DFT results

With HSEsol, we obtain for Ga on Ge's site in rutile GeO2 (P42/mnm) (in its lowest form at each charge) (remark: not checked against measurements) a (0/−) acceptor level above the valence band of 0.15 eV, a pressure coefficient of ε(0/-1) − E_V of -4 meV/GPa and a pressure dependence of the (0/-1) level depth below E_C, d(E_C − E_T)/dP of 56 meV/GPa. With transition-state theory with Eckart tunneling on PBE0-D3(BJ)//ωB97X-D3(BJ), we obtain for the gas-phase protolysis RuCp2 + HCOOH → Ru(HCOO)Cp + CpH (remark: the same calculation in ωB97M-V missed its lab check on rates) a log10 of the bimolecular rate constant in cm³/(molecule·s) at 100 °C (high-pressure limit) of -39.6, a log10 of the bimolecular rate constant in cm³/(molecule·s) at 200 °C (high-pressure limit) of -34.1, a log10 of the bimolecular rate constant in cm³/(molecule·s) at 300 °C (high-pressure limit) of -30.5 and a log10 of the bimolecular rate constant in cm³/(molecule·s) at 400 °C (high-pressure limit) of -27.9. Calculations on C on Si's site next to Pt on Si's site in diamond cubic Si (Fd-3m) (charge -1, spin 1/2, about Cs symmetry, nucleus: Si with 3 Si at 2.37 Å and 1 Pt at 2.40 Å, 2.4 Å from the atom with the most spin) with PBEsol on HSE06 geometries yield a Voronoi spin population of the atom of 0.115 electrons. Calculations on the reaction Ru(acac)3(g) + 1/2 Si2H6(g) → RuSi(s) + 3 CH3CHO(g) + 3 C2H4(g) + 3 CO(g) (acac: acetylacetonate) with rev-vdW-DF2 (remark: this method missed its lab check, putting depositions too far uphill) yield a reaction energy from total electronic energies of 4.45 eV, a ΔG at 200 °C with each gas at 1 bar of -1.87 eV, a ΔG at 300 °C with each gas at 1 bar of -3.08 eV and a ΔG at 400 °C with each gas at 1 bar of -4.28 eV. Calculations on InMe3 adsorbed on α-quartz SiO2(0001) with 9.7 geminal silanols per nm² (molecularly adsorbed at 0.70 per nm²) with RPA+rSE@PBEsol//r2SCAN+rVV10 (remark: not checked against measurements) yield an adsorption energy, negative when adsorption is favourable of -0.67 eV. Calculations on the P-4m2 phase of Si3Ge with indium substituted for 1.04% of its silicon atoms (3.8×10²⁰ dopants per cm³) (ordered alloy, periodic array of neutral dopants, site beside 2 Si and 2 Ge, at the undoped r2SCAN lattice, site symmetry mm2, no spin-orbit coupling) with LAK on r2SCAN geometries (remark: not checked against measurements; another form is close in energy, and other methods may prefer it) yield a height of the valence-band maximum (VBM) above the Fermi energy of 0.153 eV and a height of the conduction-band minimum (CBM) above the Fermi energy of 0.957 eV. With HSE06 on r2SCAN geometries, we obtain for an O atom (bonded to 2 Ga and 1 Zn; 3.94 Å from the defect) at an O vacancy (charge 0; the missing O was bonded to 1 Ga and 3 Zn; nearest metals Zn at 1.5 Å, Zn at 1.6 Å, Zn at 1.6 Å, Ga at 2.7 Å and In at 3.5 Å) in amorphous InGaZnO_x (In/Ga/Zn molar ratio 1/2/1) (remark: such values missed their lab check; a learned potential made the glass) a ¹⁷O C_Q of 5.58 MHz. With DFT (PBEsol), we obtain for scandium-doped wurtzite GaN (50% of cation sites) ((0001) film, ε_xx = ε_yy = +3%, single SQS cell (Ga24Sc24N48)) (remark: not checked against measurements) a longitudinal sound velocity v_33^D of 6.60 km s⁻¹. Calculations on S-site P in free-standing 2H-MoS2 single layer with HSE06 hybrid DFT (remark: such sites, shapes and spins missed their lab check) yield a net spin polarization N_↑ − N_↓ in the +1 charge state of 0.0 Bohr magnetons, a shortest P–Mo bond length, charge state +1 of 2.32 Å, a Bader charge on P (q = +1) of -0.35 e, a net spin polarization N_↑ − N_↓ in the 0 charge state of 1 Bohr magnetons, a shortest P–Mo bond length, charge state 0 of 2.36 Å and a Bader charge on P (q = 0) of -0.36 e. Calculations on CCCHO adsorbed on Mo(111) with rev-vdW-DF2 yield a q_ads (Bader) of -2.28 e, a change in work function due to adsorption of one adsorbate per 1.2 nm² of -0.01 eV and a highest harmonic vibrational frequency of the adsorbate of 2972 cm-1. With ωB97M-V//r2SCAN+rVV10, we obtain for the reaction Zr* + 4 F* + 3 CH3OH(g) → Zr vacancy + ZrF(OCH3)3(g) + 3 HF(g) at a top Zr atom (originally bonded to already come out onto the surface, 6.4 Å from its site, and has 6 F) on fluorinated (-111)-oriented slab of monoclinic ZrO2 with 18.0 × 10¹⁴ fluorine atoms per cm² (for a reconstructed variant of the surface, lateral cell area 1.33 nm²) (remark: r2SCAN+rVV10 missed its lab check on which materials etch; the surface has many rebuilt forms, and lower ones may exist; the surface is metastable, as it has a lower form) an overall reaction energy per atom removed of 3.82 eV. Calculations on the reaction [C6H6N]* + MoCp2H2 → H* + [C6H6N]MoH(C5H5)2 (MoCp2H2 = bis(cyclopentadienyl)dihydridomolybdenum) at a full inhibitor layer of aniline (bound by aniline → C6H6N* + ½ H2; 4.5 per nm²) on clean TiN(100) (lateral cell area 1.78 nm², under 10 Pa of gas) with transition-state theory on rev-vdW-DF2//r2SCAN+rVV10 (remark: not checked against measurements; from a constrained structure, not a true saddle; its electronic state is in doubt; the final products' energy is unknown; with estimated vibrations) yield a log10 of the net rate per site in s⁻¹ at 150 °C, for this reaction in the absence of competing ones of -56.8, a log10 of the net rate per site in s⁻¹ at 250 °C, for this reaction in the absence of competing ones of -46.2 and a log10 of the net rate per site in s⁻¹ at 350 °C, for this reaction in the absence of competing ones of -38.9. With HSE06 hybrid DFT, we obtain for interstitial H in monoclinic ZrO2 (P21/c) (in its lowest form at each charge) (remark: not checked against measurements) a (+/−) transition level above the valence band of 4.02 eV, a pressure coefficient of ε(+1/-1) − E_V of 6 meV/GPa and a pressure dependence of the (+1/-1) level depth below E_C, d(E_C − E_T)/dP of -9 meV/GPa. Calculations on an antiparallel HfSe2/ZrSe2 heterobilayer with AbC AcB stacking (HfSe2 on top) (registry given bottom first, anions in caps, strained to a shared lattice constant a) with HSE06 on r2SCAN+rVV10 geometries (remark: not checked against measurements) yield a calculated band gap of 1.1 eV. Calculations on the reaction CH3CHC(O)CHCHC* → CH2CHC(O)CHCHC* + H* on Rh(211) with RPBE//rev-vdW-DF2 (remark: not checked against measurements) yield a ΔE_rxn (species adsorbed separately) of -0.13 eV. With DD-r2SCAN, we obtain for interstitial hydrogen complexed with a germanium dopant on a gallium site in GaN (ground-state configuration in each charge state) (remark: the pair may not be bound; not checked against measurements) a lowest principal value of the elastic dipole tensor for q = +2, E_F = E_VBM (positive = expansive) of 6.9 eV, an intermediate principal value of the force dipole tensor (elastic dipole, positive for dilation of the crystal) in the +2 charge state, E_F at the valence band top of 9.1 eV and a P_1 in the +2 charge state for E_F = E_v (elastic dipole principal values ordered P_1 ≥ P_2 ≥ P_3, positive for dilatation of the crystal) of 9.6 eV. With DFT-LDA, we obtain for a stack of α-In2Se3-type In2S3 (fourfold side down), α-In2Se3-type In2S3 (fourfold side down) and α-In2Se3-type In2S3 (fourfold side up) (bottom to top) in AbBcA BcCaB CbAaC stacking (site order: bottom to top, uppercase = anion) (remark: not checked against measurements; rough, as the gap is nearly or fully closed) a perpendicular separation of neighbouring atomic planes across the gap between layers 1 and 2 from the bottom of 2.737 Å and a perpendicular separation of neighbouring atomic planes across the gap between layers 2 and 3 from the bottom of 2.744 Å. With ωB97M-V//ωB97X-D3(BJ), we obtain for gaseous RuOBr (name: bromooxoruthenium) a Ru 4d component of the MO hosting the attached electron after geometry relaxation of the anion of 38 %, a Ru 5s component of the MO hosting the attached electron after geometry relaxation of the anion of 38 %, an O 2p component of the MO hosting the attached electron after geometry relaxation of the anion of 20 % and a √⟨r²⟩ of the excess-electron orbital at the anion's equilibrium structure of 1.6 Å. Calculations on ScPd (Pm-3m) (r2SCAN structure) with r2SCAN + spin-orbit coupling + Boltzmann transport with a constant mean free path (remark: the same calculation in r2SCAN missed its lab check) yield a low-field ordinary Hall constant at 295 K (positive if hole-like) of -0.422 ×10⁻¹⁰ m³/C. Calculations on an isolated pair of neutral Pd and Tl atoms (lowest electronic state found, relative to the separate atoms) with scalar-relativistic CCSD(T) (remark: not checked against measurements; lacks spin-orbit coupling, which matters here) yield a potential energy of interaction with the atoms 1.8 Å apart of 7.502 eV, a potential energy of interaction with the atoms 2 Å apart of 1.380 eV, a potential energy of interaction with the atoms 2.2 Å apart of -1.005 eV and a potential energy of interaction with the atoms 2.4 Å apart of -1.776 eV. Calculations on the aqueous conversion of [Cu(C2H3N3)(H2O)5]²⁺ (octahedral, doublet, ligand bound by 1 ring N, protonated at ring N) to [Cu(C2H3N3)(H2O)4]²⁺ (square pyramidal, doublet, ligand bound by 1 ring N, protonated at ring N) (balanced by liquid water; ligand, in any protonation state: 1,2,4-triazole) with r2SCAN-D4/SMD//B3LYP-D4 with no outer waters (remark: not checked against measurements) yield a standard Gibbs free energy change at 25 °C of 5.9 kJ mol⁻¹. With DFT (PBEsol), we obtain for Ba-substituted perovskite SrTiO3 (3 Ba on Sr sites per 4 formula units) (lowest arrangement found, (110) film at -2% biaxial strain, space group Pmm2, pseudocubic axes a ≤ b, single domain at 0 K and fixed strain) (remark: the same calculation in r2SCAN+rVV10 missed its lab check; for one orientation of the dopants; the cell is polar, so this may be a frozen ferroelectric's response; omits the quantum motion that keeps real SrTiO3 non-polar) a smallest eigenvalue of the static dielectric tensor of 51.9, a middle eigenvalue of the static dielectric tensor of 66.6 and a largest eigenvalue of the static dielectric tensor of 161. With r2SCAN meta-GGA, we obtain for an O atom (bonded to 3 In; 3.11 Å from the defect) at an O vacancy (charge 0; the missing O was bonded to 2 In and 2 Ga; nearest metals Ga at 1.7 Å, In at 1.8 Å, In at 2.4 Å, Ga at 2.5 Å and In at 3.3 Å) in low-density a-InGaZnO4 model with ρ = 5.53 g·cm⁻³ (remark: such values missed their lab check; a learned potential made the glass) a ¹⁷O C_Q of 4.48 MHz and a quadrupolar asymmetry parameter η_Q of 0.20. Calculations on structurally rearranged OH-functionalized amorphous Al2O3 that has adsorbed 5.4 HCl molecules per square nanometer (surface area of 1.11 nm² per cell) with RPBE//r2SCAN+rVV10 (remark: a rebuilt layer, which a real surface needn't reach; one patch of a glass that a learned potential made) yield a vacuum-level shift ΔE_vac from the unmodified surface, with the slab-interior potential as reference of 1.71 eV.